Calculated properties

## the gas-phase protolysis Ni(CH2CHCH2)Cp + HN(CH3)2 → Ni(N(CH3)2)Cp + CH3CHCH2
PBE0-D3(BJ)//ωB97X-D3(BJ) results
remark: the same calculation in ωB97M-V missed its lab check on transition metals' reaction enthalpies
enthalpy change of the reaction at 298 K: 34.0 kJ/mol

## one Al adatom on the Cu(110) surface biaxially compressed by 3%
transition-state theory on r2SCAN+rVV10 results
remark: not checked against measurements; the adatom is metastable, as it's lower once it enters or rearranges the surface; the prefactor is assumed, and may be tenfold off
hop frequency per pathway in the easiest direction at 25 °C: 2.5e+10 s⁻¹
hop frequency per pathway in the easiest direction at 100 °C: 7.8e+10 s⁻¹
hop frequency per pathway in the easiest direction at 250 °C: 2.9e+11 s⁻¹

## gaseous Mn(OAc), name: (acetato)manganese
binary-encounter-Bethe (BEB) theory on G0W0 levels//ωB97X-D3(BJ) results
remark: not checked against measurements
total electron-impact ionization cross section at 8 eV: 0.110 Å²
total electron-impact ionization cross section at 10 eV: 0.474 Å²
total electron-impact ionization cross section at 12 eV: 0.917 Å²
total electron-impact ionization cross section at 15 eV: 1.96 Å²
total electron-impact ionization cross section at 20 eV: 4.22 Å²
total electron-impact ionization cross section at 30 eV: 7.58 Å²

## aluminum nitride, Ga_Al–C_N complex, charge state 0, total spin 1/2, approximate point group C1
PBEsol on HSE06 geometries results
N↑ − N↓ summed over all Al atoms: 0.13 electrons
N↑ − N↓ summed over all C atoms: 0.53 electrons
N↑ − N↓ summed over all Ga atoms: 0.00 electrons
N↑ − N↓ summed over all N atoms: 0.34 electrons